Relaxed structures from a DFT study of the aqueous cleavage of the Si-Si bond of SiH2F-SiH3 (a cluster model of silicon) by NH2O⁻; 3 further explicit waters

They can include metastable forms and fragments. Learned potentials proposed many of the starting structures.

The reactants' complex (1 F, 13 H, 1 N, 4 O and 2 Si atoms, charge -1, singlet), relaxed in B3LYP-D4 in a continuum of water:
21
pbc="F F F"
F 2.036 0.613 0.59
Si 2.212 -0.91 -0.008
Si 0.843 -2.424 1.13
O -1.182 0.895 -0.268
N -0.737 -0.445 -0.494
O -3.554 1.222 -1.248
O -0.426 1.463 2.154
O 0.591 2.437 -1.405
H 1.989 -0.852 -1.469
H 3.661 -1.176 0.218
H -0.032 -3.159 0.183
H 1.677 -3.444 1.835
H 0.03 -1.733 2.16
H -1.52 -1.061 -0.247
H -0.63 -0.561 -1.509
H -2.61 1.106 -0.877
H -3.429 1.439 -2.184
H -0.743 1.241 1.213
H 0.524 1.279 2.117
H 1.405 2.226 -0.925
H -0.105 1.842 -0.967

The products' complex (1 F, 13 H, 1 N, 4 O and 2 Si atoms, charge -1, singlet), relaxed in B3LYP-D4 in a continuum of water:
21
pbc="F F F"
F -1.963 3.212 0.446
Si -1.265 1.64 0.092
Si 2.633 0.496 0.774
O -0.505 0.022 -0.144
N -0.216 -0.392 -1.475
O 0.647 -2.972 -0.939
O -0.579 -2.053 1.536
O -2.652 1.15 -0.749
H -1.154 1.366 1.552
H -0.205 2.291 -0.735
H 2.459 0.695 -0.683
H 4.068 0.699 1.108
H 2.25 -0.881 1.159
H 0.442 0.294 -1.867
H -0.596 -1.258 0.933
H 0.385 -2.062 -1.256
H 0.311 -2.963 -0.022
H -1.504 -2.33 1.609
H 1.83 1.486 1.53
H -1.081 -0.298 -2.019
H -3.305 1.856 -0.851

An intermediate (1 F, 13 H, 1 N, 4 O and 2 Si atoms, charge -1, singlet), relaxed in B3LYP-D4 in a continuum of water:
21
pbc="F F F"
F -1.477 2.574 -2.32
Si -0.752 1.29 -1.347
Si -0.224 2.852 0.344
O -0.092 -0.166 -0.378
N 1.317 -0.284 -0.237
O 1.708 -2.846 0.72
O -0.753 -2.794 -0.821
O -1.151 -0.631 2.074
H 0.264 1.017 -2.41
H -2.054 0.566 -1.291
H -1.473 3.31 1.023
H 0.666 2.321 1.418
H 0.433 4.082 -0.187
H 1.64 0.499 0.345
H 1.729 -0.132 -1.167
H 1.492 -2.83 1.665
H 1.629 -1.891 0.422
H 0.012 -3.115 -0.305
H -0.638 -1.815 -0.754
H -0.778 -0.473 1.169
H -1.499 -1.533 2.037

An intermediate (1 F, 13 H, 1 N, 4 O and 2 Si atoms, charge -1, singlet), relaxed in B3LYP-D4 in a continuum of water:
21
pbc="F F F"
F -1.512 -0.41 -2.508
Si -0.034 -0.787 -1.598
Si 1.92 -1.372 -0.277
O -1.147 -0.959 -0.046
N -1.996 0.118 0.201
O 0.912 1.894 1.182
O -1.094 0.916 2.763
O 0.066 0.987 -1.157
H -0.275 -2.295 -1.821
H 0.835 -0.61 -2.856
H 1.701 -2.096 1.03
H 2.906 -0.3 0.129
H 2.793 -2.343 -1.036
H -1.95 0.363 1.214
H -1.629 0.929 -0.34
H 1.796 1.53 1.335
H 0.648 1.565 0.271
H -0.774 0.15 3.263
H -0.299 1.255 2.275
H -2.963 -0.087 -0.086
H 0.095 1.553 -1.939

An intermediate (1 F, 13 H, 1 N, 4 O and 2 Si atoms, charge -1, singlet), relaxed in B3LYP-D4 in a continuum of water:
21
pbc="F F F"
F 0.464 1.362 4.148
Si 0.518 1.181 2.428
Si -1.931 -0.381 -2.552
O 0.574 1.143 0.584
N 1.385 0.179 -0.019
O -0.278 -2.079 0.437
O 1.184 0.814 -2.716
O -0.391 -0.25 2.463
H -0.196 2.466 2.228
H 1.999 1 2.455
H -2.768 -1.074 -3.627
H -2.138 -1.465 -1.483
H -3.036 0.544 -2.041
H 2.324 0.162 0.412
H 0.946 -0.769 0.062
H -0.977 -1.883 -0.216
H -0.487 -1.514 1.218
H 1.699 0.256 -3.32
H 0.242 0.454 -2.775
H 1.466 0.414 -1.042
H -0.6 -0.56 3.357

An intermediate (1 F, 13 H, 1 N, 4 O and 2 Si atoms, charge -1, singlet), relaxed in B3LYP-D4 in a continuum of water:
21
pbc="F F F"
F 0.445 3.801 0.481
Si 0.239 2.075 0.939
Si 0.381 1.579 -1.361
O -2.205 -0.546 0.12
N -1.927 -1.671 -0.714
O 0.506 -3.091 -0.464
O 2.182 -1.221 0.809
O 0.017 0.273 1.343
H 1.464 2.158 1.787
H -1.062 2.415 1.584
H -0.772 2.178 -2.097
H 0.407 0.132 -1.719
H 1.605 2.188 -1.961
H -2.058 -1.349 -1.679
H -2.687 -2.335 -0.538
H 1.151 -2.477 -0.051
H -0.33 -2.561 -0.532
H 2.72 -0.72 0.178
H 1.401 -0.632 1.009
H -1.345 -0.322 0.575
H -0.132 0.126 2.291

A reactant or product on its own (1 F, 4 H, 1 N, 1 O and 1 Si atoms, singlet), relaxed in B3LYP-D4 in a continuum of water:
8
pbc="F F F"
N -0.806 -1.009 -0.669
O -0.207 0.312 -0.747
Si 0.555 0.719 0.66
F 1.866 -0.216 0.851
H -1.774 -0.858 -0.97
H -0.357 -1.531 -1.428
H 1.016 2.102 0.466
H -0.293 0.48 1.838
